Computed values

According to r2SCAN shifted to the HSE06 gap, monoclinic ScLiGe2O6 (P21/c) has a long-wavelength refractive index of 1.78, a high-frequency dielectric constant ε_∞ of 3.17, a refractive index at a wavelength of 589 nm of 1.80, a birefringence Δn at long wavelengths of 0.008, a birefringence at 589 nm of 0.010 and a ν_d of 48.